2H-AlN, germanium replacing aluminum next to lithium replacing aluminum, charge 0, spin 1/2, about Cs symmetry, nucleus: Al with 4 N at 1.87 to 1.91 Å, 1.89 Å from the atom with the most spin, mean of 2 alike by r2SCAN on HSE06 geometries -> quadrupole coupling eQVzz/h of ²⁷Al 5.24 MHz, net spin on the atom (in its Voronoi cell) -0.005 electrons
θ-Al2O3 in C2/m, Hf on Al's site, charge 0, spin 1/2, on the Al site with 6 O at a mean 1.93 Å, about Cs symmetry, nucleus: Al with 6 O at 1.84 to 2.00 Å, 4.39 Å from the atom with the most spin by DD-PBE0 on HSE06 geometries (remark: the sign means little, as η is near 1) -> quadrupole coupling eQVzz/h of ²⁷Al 4.40 MHz